HSE06 at r2SCAN's lattice gives B on Si's site next to a vacancy of Si in diamond cubic Si (Fd-3m) (charge 0, Cs symmetry, local vibrational mode: the highest of 2) a harmonic wavenumber (64-site cell, one k-point) of 698 cm-1. harmonic transition-state theory on RPBE//rev-vdW-DF2 gives CH₃C(CH₃)(O)NC(CH₃)N* dissociation to CH₃C(CH₃)NC(CH₃)N* + O* at the (111) surface of copper a log10 of the forward rate constant in s⁻¹ (200 °C) of 4.6, a log10 of the forward rate constant in s⁻¹ (300 °C) of 6.0, a log10 of the forward rate constant in s⁻¹ (400 °C) of 7.1 and a log10 of the backward rate constant in s⁻¹ (300 °C, per site at unit coverages) of 3.4. r2SCAN + T-matrix and Boltzmann transport predicts that Ag on Si's site in 4H-SiC (P63mc) (4H polytype, hexagonal (h) Si site, neutral, 3 unpaired electrons, 1e20 defects/cm³) (remark: this method missed its lab check; leaves out scattering by the defect's spin or reorientation) has a lattice thermal conductivity at 300 K (perpendicular to c) of 166 W/(m K) and a lattice thermal conductivity at 300 K (along c) of 145 W/(m K). one-shot HSE06 on r2SCAN+rVV10 orbitals and geometries gives an antipolar Pbca ZrO₂ (100) slab in vacuum (6 cation layers) (orientation given for a 10.1 × 5.3 × 5.1 Å bulk cell, each surface with 2 NH in place of 2 O per 27 Å²) (remark: not checked against measurements; sensitive to the arrangement of H; the k-mesh can miss a band edge) an ionisation energy (mean of both faces) of 6.25 eV, an electron affinity (mean of both faces) of 1.57 eV and a theoretical band gap (counting any surface states) of 4.67 eV. DFT-HSE06 gives a vacancy of O next to a vacancy of Ti in rutile TiO2 (P42/mnm) (charge -1, spin 1/2, about C1 symmetry, nucleus: Ti with 6 O at 1.84 to 2.15 Å, 3.23 Å from the atom with the most spin) (remark: this charge is never the stable one) an isotropic ⁴⁷Ti hyperfine coupling a of 0.67 MHz, an axial ⁴⁷Ti hyperfine coupling b (A∥ = a + 2b) of -0.13 MHz, a quadrupole coupling eQVzz/h of ⁴⁷Ti of -13.9 MHz, a field-gradient asymmetry η of 0.41, a net spin on the atom (in its Voronoi cell) of -0.001 electrons and a net d spin on the atom (in its PAW sphere) of -0.001 electrons. DFT-HSE06 predicts that missing oxygen atom in amorphous In-Zn oxide with an In-to-Zn atomic ratio of 1:1 (6 sites averaged, 1 In and 3 Zn around the O site, EF at the conduction band minimum, chemical potential referenced to ½O₂) (remark: a learned potential made the glass; not checked against measurements; some of its traps are shallow in r2SCAN, and may ionise in a larger cell) has a formation energy (charge 0) of 3.25 eV. HSE06-D3(BJ)//r2SCAN+rVV10 predicts that the etch reaction ScF3(s) + 2 HCOOH(g) → ScF(HCOO)2(g) + 2 HF(g) of bulk ScF3 (Pm-3m) (remark: only r2SCAN+rVV10 has a lab check's verdict) has an overall reaction energy per atom removed of 3.23 eV. PBE0-D3(BJ)//ωB97X-D3(BJ) predicts that the gas-phase ion-pair formation e⁻ + AlMe(OiPr) → Al(OiPr)⁺ + CH3⁻ + e⁻ (remark: not checked against measurements) has a thermochemical threshold energy at 0 K of 10.02 eV. rev-vdW-DF2//r2SCAN+rVV10 predicts that tricarbonyl(cycloheptatriene)molybdenum adsorbed on a full inhibitor layer of acetic acid (bound by AcOH → C2H3O2* + ½ H2; 7.4 per nm²) on bare W(110) (1.48 nm² cell) (remark: not checked against measurements) has a molecular adsorption energy (negative if bound) of -0.57 eV. r2SCAN+rVV10 predicts that the etch step *RuCl2 + *Cl → RuCl3(g) (the Ru is an adatom, and takes Cl from the terrace) on Cl-covered Ru(0001) (6.0 Cl atoms per nm² on the terrace) (surface unit cell of 1.01 nm²) (remark: not checked against measurements; the open-shell product is less sure) has an overall barrier (largest rise from any state to a later one, desorption included) of 4.41 eV. DFT (LDA) gives SrTiO₃ perovskite ((001) film clamped to the lattice of BaSnO3, space group Ima2, pseudocubic axes a ≤ b, single domain at 0 K and fixed strain) (remark: the same calculation in r2SCAN+rVV10 missed its lab check; the cell is polar, so this may be a frozen ferroelectric's response; omits the quantum motion that keeps real SrTiO3 non-polar) a lowest principal static permittivity of 19.7, a middle principal static permittivity of 34.9 and a highest principal static permittivity of 38.6. ωB97M-V//ωB97X-D3(BJ) gives the gas-phase dissociative electron attachment e⁻ + CoCp(CO)(PH3) → CoCp(CO)⁻ + PH3 (remark: not checked against measurements; the double hybrid and the other functionals disagree; spin-contaminated) a thermochemical threshold energy at 0 K of -0.12 eV.